Formula & Space group & System & Method & Remark & Result & experimental value \\
\hline
Sc$_{5}$Si$_{2}$Te & I4/mcm & - & r²SCAN+rVV10 & - & shear modulus of elasticity 51 GPa; Young's modulus E 127 GPa & - \\
YSBr & Pmmn & - & DD-r²SCANH with spin-orbit coupling & - & theoretical bandgap energy 4.66 eV & - \\
HfPbO$_{4}$ & I4$_{1}$/a & - & hybrid DFT (HSE06) & - & theoretical minimum direct energy gap 2.90 eV & - \\
rock-salt lanthanum arsenide & Fm$\bar{3}$m & - & r²SCAN+rVV10 & - & formation energy per atom -1.83 eV atom⁻¹ & formation enthalpy = -73 kcal/mol, or -1.58 eV/atom (NaCl structure) \\
Hf$_{2}$CBi & P6$_{3}$/mmc & - & r²SCAN, harmonic & - & lowest zone-center optical phonon frequency from r2SCAN (imaginary modes shown as negative) 49 cm-1; ω$_{max}$(Γ) (r2SCAN, no LO-TO splitting) 561 cm-1; lowest wavenumber of the cell-doubling phonons calculated with r2SCAN (negative if imaginary) 28 cm-1; wavenumber of the largest imaginary mode at the r²SCAN level (written as negative, 0 if absent) 0 cm-1; phonon cutoff frequency from r2SCAN 561 cm-1; ⟨ω$_{ph}$⟩ (r2SCAN) 219 cm-1 & - \\
Nb$_{4}$Ba$_{5}$O$_{15}$ (0001) surface & P$\bar{3}$m1 & - & r²SCAN+rVV10 & - & electron affinity (semilocal DFT) 2.05 eV; semilocal ionization energy 5.24 eV & - \\
Tm$_{2}$S$_{3}$O$_{12}$ & Pbcn & - & hybrid DFT (HSE06) & 4f levels left out & theoretical bandgap energy 7.83 eV & - \\
RuTi$_{3}$O$_{8}$ & Immm & neutral missing O atom & DFT (r2SCAN) & - & change in net magnetic moment per vacancy 0.12 μB & - \\